Q: What does r2SCAN give for Cu8In in I4/mmm?
A: The formation energy is 0.02 eV/atom.

Q: What does r2SCAN give for the (11-20) surface plane of RbK3Na2As2 in P3m1 (film 5.3 angstroms in thickness)?
A: The electron affinity is 1.88 eV.